- glassy InGaZnO4, In atom (neighbours O at 2.06, 2.08, 2.11, 2.14 and 2.17 Å; nearest metal Ga at 3.07 Å; 3.7 Å from the defect) at an O vacancy (charge +1; the missing O was bonded to 1 In, 2 Ga and 1 Zn; nearest metals Ga at 1.8 Å, Zn at 2.1 Å, In at 2.3 Å, Ga at 2.3 Å and Ga at 3.4 Å): LAK on r2SCAN geometries (remark: not checked against measurements; a learned potential made the glass; it may ionize in a larger cell; the isotropic part lacks core polarization; this form is never the stable one in HSE06) isotropic hyperfine interaction with the indium-115 nucleus 60.9 MHz, ¹¹⁵In HFCC (smallest-magnitude principal component) 60.5 MHz, ¹¹⁵In hyperfine coupling tensor principal component (intermediate in magnitude) 60.7 MHz, largest-magnitude eigenvalue of the In-115 hyperfine matrix 61.6 MHz
- gaseous IrOI2, name: diiodooxoiridium: ωB97M-V//ωB97X-D3(BJ) spin multiplicity of the lowest electronic state 2
- a single Ag adatom at a close-packed step of W(110): GGA-PBEsol (remark: the same calculation in r2SCAN+rVV10 missed its lab check on barriers) upper-terrace diffusion barrier (hopping) 0.204 eV, hop barrier for an adatom attached at the step's foot, moving along the step 0.238 eV, energy barrier for an adatom at the upper step edge to hop down to the lower terrace 0.393 eV, additional step-edge barrier for hopping down, taken as descent saddle energy minus terrace saddle energy 0.250 eV
- N_O + H near the interface of amorphous HfO2 on amorphous InGaZn4O7, 0.5 Å deep in a-InGaZn4O7, measured from interface 1: TASK (remark: one site in one model; the glass itself may hold the carrier; the passivant doesn't stay bonded at the defect; a nearby site is lower; a lower state of another sort isn't counted; includes a wider rearrangement of the stack; its depth differs with its charge; the same calculation in HSE06 missed its lab check) trap energy ET − EV for the +4/+3 transition, with respect to the a-InGaZn4O7 valence band 0.75 eV